Computed values

Off-center C_W in cubic tungsten (W) (#229) was studied in RPBE + defect scattering theory (remark: spin-orbit coupling would change it), where its dρ_0/dc (c → 0) equals 12.0 μΩ cm per at.%.

a free pair of neutral magnesium and barium atoms (lowest-energy spin-unrestricted solution found) was studied in scalar-relativistic LDA (remark: unlike r2SCAN's), where its number of excess majority-spin electrons at a distance of 0.45 Å equals 0.00, its number of excess majority-spin electrons at a distance of 0.8 Å equals 2, its number of excess majority-spin electrons at a distance of 0.9 Å equals 2, its number of excess majority-spin electrons at a distance of 1 Å equals 2 and its number of excess majority-spin electrons at a distance of 3.25 Å equals 0.00.

The etch step (*C)3Si(OH) + HBr(g) → (*C)3SiBr + H2O(g) (HBr replacing OH) on OH-covered 4H-SiC(0001) (one OH on each outermost Si) (0.98 nm² slab model) was studied in HSE06-D3(BJ)//r2SCAN+rVV10 (remark: on the hexagonally stacked one of this polytype's two terraces; the saddle covers only a later part of the step; the saddle may be that of another motion), where its calculated thin-slab bandgap (transition state, surface states included) equals 2.42 eV.

Within transition-state theory on rev-vdW-DF2//r2SCAN+rVV10, MoCl5 adsorbed on a full inhibitor layer of (dimethylamino)trimethylsilane (bound by SiMe3(NMe2) + H* → SiC3H9* + C2H7N; 2.5 per nm²), less one molecule per cell, on amorphous HfO2 with 6.7 OH per nm² (1.19 nm² cell) (remark: not checked against measurements; one patch of a glass that a learned potential made; with estimated vibrations) is found to have an Arrhenius activation energy of molecular desorption at 400 °C of 1.76 eV, a common logarithm of k<sub>des</sub> in s⁻¹ for the molecularly adsorbed species leaving intact at 250 °C of 2.1, a common logarithm of k<sub>des</sub> in s⁻¹ for the molecularly adsorbed species leaving intact at 400 °C of 5.9 and a common logarithm of k<sub>des</sub> in s⁻¹ for the molecularly adsorbed species leaving intact at 550 °C of 8.3.